When a Zn atom (bonded to 3 O; 3.71 Å from the defect) at an O vacancy (charge +2; the missing O was bonded to 1 In and 2 Ga; nearest metals Ga at 1.9 Å, Ga at 2.2 Å, In at 2.7 Å, Ga at 3.2 Å and Zn at 3.5 Å) in amorphous InGaZnO4 of low density (5.24 g/cm³) is calculated with LAK on r2SCAN geometries (remark: such values missed their lab check; a learned potential made the glass), the quadrupole coupling C_Q of ⁶⁷Zn is 53.3 MHz.